Computed values

## WPd4, (001) film, ≈8 Å thick, Pd → Ag substitution at the outermost Pd sites
DFT (LDA) results
work function φ: 4.82 eV

## InPbClI2, Te substituting for I in a sheet, 8.33% Te
DFT (r2SCAN) results
calculated largest Eg near the Fermi energy: 1.393 eV
calculated HOMO-LUMO gap: 0.000 eV

## hexagonal BaAu3Ga2 (P6/mmm, hexagonal), neutral Ga-on-Ba antisite, pure-element reservoirs, 36-atom supercell
hybrid DFT (HSE06) results
remark: doubtful: it includes the strain energy of another functional's geometry
energy of formation: 2.16 eV

## rhombohedral BiAs3 (R-3m, rhombohedral)
HLE17 results
DOS within ~0.4 eV of EF: 0.170 states/eV per atom

## Pd12Zn3Bi (P4/mmm), Al substituting for Zn (site 2 of 2), 1 in 6
AM05 results
remark: doubtful: it includes the strain energy of another functional's geometry
substitutional energy: -1.29 eV

## Ga2Al3P4As (Imm2), (010) surface, 7.8 Å film
rSCAN results
electron affinity (EA): 4.26 eV

## orthorhombic CdZn7Se2Te6 (Pmm2, orthorhombic)
DFT (r2SCAN) results
calculated largest Eg near the Fermi energy: 1.437 eV
calculated HOMO-LUMO gap: 1.437 eV

## orthorhombic Al3In2P2Sb3 (Imm2, orthorhombic)
DFT-PBEsol results
hole effective mass (harmonic mean over directions): 0.152 m_e
E_mix (ref. In5P2Sb3 and Al5P2Sb3, both Imm2): -4.681 meV/atom

## monoclinic VSnS2Se2 (Cm, monoclinic), N-on-Se substitution (next to 1 Sn and 2 V), 1 out of 12
DFT (r2SCAN) results
DOS within ~0.4 eV of EF: 0.361 states/eV per atom
spin polarization P close to the Fermi level: 58.49 %
total magnetic moment per cell: 5.019 μ_B
highest spin moment of any atom: 1.353 μ_B

## hexagonal ordered Cs0.5K0.5S (P-62m, hexagonal)
DFT-PBEsol results
effective mass of electrons: 0.53 m_e

## (100)-oriented tetragonal ScAl2Si surface (I-4m2, tetragonal), film 3.9 angstroms in thickness
hybrid DFT (HSE06) results
DOS within ~0.2 eV of EF: 0.591 states/eV per atom

## NbOCl2Br (C2), S substituting for Br, 1 in 6
DFT-PBEsol results
total magnetic moment per cell: 1 μ_B
highest spin moment of any atom: 0.896 μ_B